Within r²SCAN, a neutral zinc interstitial (Zn_i) in BCT-OZn (32-atom supercell at +3% equibiaxial strain parallel to (001), O-rich growth conditions) is found to have a formation energy E_f of 5.7 eV.